Computed values

r2SCAN predicts that Al5MgMn8S (space group I4/mmm) has a bulk modulus B_0 of 87 GPa.
r2SCAN+rVV10 predicts that Fe4GaS8 (space group F-43m) has a total magnetic moment per atom of 0.54 Bohr magnetons per atom.
r2SCAN+rVV10 predicts that Ge2SbSc3 (space group Pmmn) has a shear modulus of 50 GPa and a Young's modulus of 125 GPa.
r2SCAN gives Y2Pd3H9 (space group P6/mmm) a total magnetic moment per atom of 0.00 Bohr magnetons per atom.
r2SCAN predicts that the (131) face of AlOZr3 (space group Cmcm) has an E_surf of 1.83 J/m².
derived from HSE06, and from the study of doping limits (r2SCAN, against HSE06's band edges) gives BeGa8Mg3Te16 (space group P-4) a Fermi energy range ΔE_F between the two doping limits of 0.48 eV.
r2SCAN+rVV10 predicts that orthorhombic palladium monosilicide has a total magnetic moment per atom of 0.00 Bohr magnetons per atom.
r2SCAN, against HSE06's band edges gives a substitutional nitrogen impurity at the oxygen site (N_O) in Cd2MgO4Zn (space group Imma) a donor level below the CBM of 0.99 eV, a depth of the deepest CTL from the closest band edge of 0.93 eV and a depth of the impurity acceptor level above the top of the valence band of 1.33 eV.
r2SCAN predicts that F7NaY2 (space group R-3m) has a mean atomic volume of 14.1 Å3/atom.
r2SCAN+rVV10 gives carbon dioxide phase I a stabilisation energy of the self-trapped hole relative to the delocalised hole of 0.04 eV and a separation between the STH level and the top of the valence band of 0.54 eV.
r2SCAN predicts that InMoNb2O6 (space group Amm2) has a calculated density of 5.38 g/cm^3, a formation energy with respect to competing phases of 153 meV/atom, a cohesive energy (E_coh) of 6.00 eV per atom and an electronic density of states at the Fermi level N(E_F) of 0.24 per eV per atom.
rev-vdW-DF2 predicts that BiS2SeY (space group R3m) has a calculated density of 5.56 g/cm^3 and a formation energy with respect to competing phases of 58 meV/atom.
r2SCAN gives C3GaNSi3 (space group C222_1) a mean atomic volume of 10.5 Å3/atom.
HSE06 predicts that ordered Sr0.5Ca0.5O2 (space group P4/mmm) has a computed minimum vertical gap between the valence and conduction bands of 4.80 eV and a computed band-gap energy (incl. SOC) of 4.78 eV.
r2SCAN predicts that Hf4LiO39ScZr15 (space group P1) has an E_form of -3.66 eV per atom.
HSE06 gives Hf2O5Sn (space group Pca2_1) a computed minimum vertical gap between the valence and conduction bands of 3.29 eV and a computed band-gap energy (incl. SOC) of 3.06 eV.